DFT results

crystal, space group, method, C_abs/V of a small sphere in water (400–700 nm) [μm²/μm³], C_abs/V of a small sphere in water (700–1350 nm) [μm²/μm³]
UBN, "Cmcm, No. 63", r2SCAN, 16, 5.2